regular Si-Si bond with 2 added Cl in the interfacial region of nitrided SiO₂ on Si(001), 1.2 Å from interface 1 on the Si side; DFT-HSE06 (remark: one site in one model); net spin polarization N↑ − N↓ in charge state -1: 1 μB; peak single-atom spin from Hirshfeld population analysis, on Si, in the -1 charge state: 0.15 μB
the aqueous oxidation of the Ge-Si bond of Ge(OH)2-Si on an edge of a ten-atom cage cut from silicon and capped with H, as on a (100) face, with Si elsewhere (a cluster model of SiGe) by peracetic acid, 3 further explicit waters, etchant at 1 mol/L, an alternative to the lowest path found, multistep oxidation; LC-ωPBE-D3(BJ)/SMD//B3LYP-D4 (remark: this method missed its lab check; ωB97M-V's barriers for Ge and SiGe are far above those from measured etch rates); Gibbs energy of activation at 25 °C taken as the largest increase from the reactants or any preceding minimum: 120.5 kJ/mol
Ga interstitial in a-Zn₂SiO₄, net charge +1, Fermi energy at midgap, cell average over ground-state sites; DD-PBE0 on r2SCAN geometries (remark: not checked against measurements; a learned potential made the glass); insertion energy relative to an isolated Ga atom: -3.74 eV
monoclinic hafnium oxide, complex of Nb at the Hf position and interstitial H (Nb_Hf–Hᵢ), charge 0, atom: Hf with 7 O at 2.03 to 2.26 Å, 3.5 Å from the defect; DFT-r2SCAN; ground-state q_Bader(Hf): 2.65 e; Bader charge difference Δq of Hf (defective minus pristine crystal): 0.00 e
decomposition of SiH₃N(CH₃)₂* to SiH₂N(CH₃)₂* + H* on the Ni/Si termination of NiSi(111) in the presence of preadsorbed nickel (7.8 atoms/nm²), 1.16 nm² of surface per periodic cell; optB88-vdW//rev-vdW-DF2 (remark: the same calculation in rev-vdW-DF2 missed its lab check on clean surfaces' barriers; the clean surface's value is doubtful; it binds differently on the clean surface); E_TS(covered) − E_TS(clean), both relative to the gas phase: -1.11 eV
reaction Cu(hfac)(cod)* → Cu(hfac)* + cod* on Al-terminated θ-CuAl2(001) precovered with 3.8 C2H5 per nm², 1.83 nm² cell, cod: 1,5-cyclooctadiene, hfac: hexafluoroacetylacetonate; rev-vdW-DF2 (remark: this method missed its lab check on clean surfaces' barriers; the layer rearranges into a higher form than its reference, and a lower one may exist; an adsorbed state may be short-lived; it may split as it lands; the surface itself rearranges; further bonds break past the saddle); transition-state energy relative to the adsorbed reactant: 0.51 eV
additional Cl atom in a-Ir₄₅Ta₅₅, in one cell, at the most stable site, with nearby atoms Ta 2.47, Ta 2.53, Ta 2.55, Ir 2.65, Ta 2.70 Å away; DFT-r2SCAN (remark: a most stable site has a host atom moved to another place, and a lower one may have been missed; a learned potential made the glass); lowest of the three normal-mode frequencies of chlorine in a rigid host: 208 cm⁻¹; second-highest of the three vibrational frequencies of Cl in the frozen host: 233 cm⁻¹; ν_max of the three Cl modes (host fixed): 270 cm⁻¹
Co (P63/mmc), free-standing 1.19 nm thick (0001) film, 6 atomic layers, with 9.6 H atoms/nm² adsorbed in an ordered layer on the top face, 300 K, current along [1-100]; DFT-PBEsol (remark: not checked against measurements; for the clean film: a lower magnetic state may have been missed); G_bal/G_bal,clean along the same crystal direction: 0.942
trigonal Ta₂N (ditantalum nitride) (P3̄1m), La solute, element-rich limits at μ_i = μ_i(pure element) or where a vacancy formation energy reaches zero, other compounds neglected; optB86b-vdW on r2SCAN geometries (remark: the same calculation in r2SCAN missed its lab check); Ta-rich equilibrium activation enthalpy of diffusion via V_Ta, with its most stable site as the zero of energy: 5.92 eV; Q (V_Ta mechanism, equilibrium, N-rich, from the most stable site): 4.37 eV
cubic RuSi (ruthenium monosilicide) (Pm3̄m), Sn solute, element-rich limits at μ_i = μ_i(pure element) or where a vacancy formation energy reaches zero, other compounds neglected; DFT-r2SCAN (remark: this method missed its lab check; may not be converged with the cell's size; this route is in doubt); Ru-rich equilibrium activation enthalpy of diffusion via V_Ru, with its most stable site as the zero of energy: 7.07 eV; Q (V_Ru mechanism, equilibrium, Si-rich, from the most stable site): 6.26 eV
monoclinic (P21/c) ZrO2 with Ga on 3.12% of the cation sites and V on 3.12% of the cation sites, stress-free, one quasi-random Zr30GaVO64 cell; r2SCAN+rVV10; CN_eff(Ga): 5.6; average bond distance of Ga to its bonded neighbors: 2.012 angstrom; CN_eff(Zr): 6.6; average bond distance of Zr to its bonded neighbors: 2.135 angstrom; CN_eff(V): 4.3; average bond distance of V to its bonded neighbors: 1.818 angstrom
Q³ α-cristobalite SiO₂(101) surface (4.9 SiOH nm⁻²), band of the bend of CH bonded to two O (mixed with the O-C stretch of CH bonded to two O; the higher in wavenumber of 2 such; one mode per cell) at the reacting site after the step O-HfCl3* + HCOOH → O-HfCl2(O2CH)* + HCl (earlier: HfCl4 binds at O-H and loses Cl as HCl), cell covering 1.6 square nanometres; DFT-PBEsol (remark: not checked against measurements; another conformer than in r2SCAN+rVV10; the product may have lower forms); IR intensity per cell from the dynamic dipole normal to the surface: 36 km/mol
phosphosilicate glass with one P to eight Si (modelled as Si32P4O74), reaction P-O + HBr → P-Br + H-O of one molecule with one P-O bond, at one 1.55 Å bond picked as typical, with the attacked P bonded to 4 O, and the leaving O to 1 P and 1 Si at an angle of 152° to the bond, with the molecule beside it, before it reacts; r2SCAN+rVV10 (remark: the glass is a bond-switching model); Bader charge on the attacked P atom: 3.78 e; Bader charge of the leaving oxygen: -1.61 e; Bader charge of the bromine from the molecule: -0.55 e; Bader charge of the transferred hydrogen: 0.49 e
cubic CoAl (cobalt aluminide) (Pm3̄m), antisite mixing between the sublattices, Bragg–Williams order parameter 0.00, with 1 for perfect order and 0 for complete disorder, initialized ferromagnetically; LDA on PBEsol geometries (remark: the lattice partly rebuilt itself on relaxing; a cell changed shape, which a film might not allow); electronic density of states at the Fermi energy, N(E_F): 0.89 states/(eV atom); energy per atom relative to the perfect crystal: 0.385 eV per atom
amorphous In-Zn oxide (In:Zn = 2:1), O atom (bonded to 3 In and 1 Zn; to 2 In and 2 Zn without the defect; 1.94 Å from the defect) at an O vacancy (charge +2; the missing O was bonded to 3 In and 1 Zn; nearest metals In at 2.0 Å, Zn at 2.4 Å, In at 2.5 Å, In at 2.6 Å and Zn at 3.2 Å); LAK on r2SCAN geometries (remark: such values missed their lab check; a learned potential made the glass); ¹⁷O quadrupolar coupling constant C_Q: 2.71 MHz
β-Si3N4 (P63/m), Hf on Si's site next to interstitial O, charge -1, spin 1/2, about C1 symmetry, nucleus: Si with 4 N at 1.76 to 1.85 Å and 1 O at 1.79 Å, 1.79 Å from the atom with the most spin; DD-PBE0 on HSE06 geometries (remark: this charge is never the stable one; the isotropic part lacks core polarization); A_iso(²⁹Si): 28.1 MHz; ²⁹Si dipolar hyperfine coupling T (A∥ = a_iso + 2T): -1.20 MHz
cubic W (tungsten) (Im3̄m), atomic O_ads on the (110) face, unreconstructed vicinal (5 4 1̄) surface, steps along [11̄1], terrace width 11.6 Å, one O per 8.2 Å of step length, O at a step site, bound to 2 step-edge and 1 terrace W atoms; DFT-PBEsol; height h above the ideal (unrelaxed) step edge: 1.10 angstrom; Δx from the unrelaxed step edge (+x towards the lower terrace): -0.83 angstrom; closest O-W contact: 2.02 angstrom
reaction Rh(C2H4)2(acac)(g) + 47/6 O3(g) → Rh(s) + 9 CO2(g) + 15/2 H2O(g), acac: acetylacetonate; CCSD(T) with measured sublimation enthalpies; reaction enthalpy at 298 K: -64.88 eV
hexagonal CdSe (cadmium selenide) (P6₃mc), Ga replacing Cd at the I_2 fault, (0001) plane,, charge state +1, relative to its bulk site on the lower-energy side of the polar fault; HSE06 on r2SCAN geometries (VASP) (remark: not checked against measurements; uncertain by about 0.01 eV from the potential step across the fault); site energy at 0.4 Å from the fault center toward the cation face (cubic stacking): 0.022 eV; relative energy of the site in a cubic-stacked layer 3.1 Å from the fault centre towards the anion-terminated face: -0.005 eV
gas-phase dissociative electron attachment e⁻ + WCl5(OtBu) → WCl4(OtBu)⁻ + Cl; B2GP-PLYP-D3(BJ)//ωB97X-D3(BJ) (remark: not checked against measurements); minimum energy thermochemically required for the reaction at 0 K: 0.01 eV
a single H adatom on bare RuAl(110); r2SCAN+rVV10 (remark: not checked against measurements; the program warned about an electronic state; the slab's magnetism may be an artefact); E_ads (vs. isolated atom, negative = bound): -3.112 eV
BAs (F-43m), under a constant hydrostatic tension of 2 GPa, in tension along [100], other stresses relaxed, stress and strain counted from the hydrostatic state; RPBE; true axial stress σ_t under 1% tensile strain: 2.31 GPa; true axial stress σ_t under 2.5% tensile strain: 5.75 GPa; true axial stress σ_t under 5% tensile strain: 11.4 GPa; true axial stress σ_t under 7.5% tensile strain: 16.7 GPa; true axial stress σ_t under 10% tensile strain: 21.8 GPa; true axial stress σ_t under 12.5% tensile strain: 26.4 GPa
4H-silicon carbide, Se at the C position (SeC), 4H polytype, charge +1, spin 1/2, on the hexagonal site of C, about Cs symmetry, nucleus: C with 4 Si at 1.84 to 1.89 Å, 1.84 Å from the atom with the most spin, mean of 2 alike; DFT-HSE06; isotropic HFCC for ¹³C: 20.8 MHz; ¹³C anisotropic hyperfine parameter b (A∥ = a + 2b): 1.82 MHz; spin density integrated over the atom's Voronoi cell: 0.026 electrons; l = 0 projected spin population in the atom's PAW sphere: 0.003 electrons; spin-up minus spin-down p occupation in the atom's PAW sphere: 0.004 electrons
Mo(N(CH₃)₂)4 adsorbed on Mo(321) pre-covered by 10.8 O atoms nm⁻², 1.67 nm² of surface per periodic cell; optB88-vdW//rev-vdW-DF2 (remark: the same calculation in rev-vdW-DF2 missed its lab check on clean surfaces; the layer rearranges into a higher form than its reference, and a lower one may exist); adsorption energy, with more negative values meaning stronger binding: -3.60 eV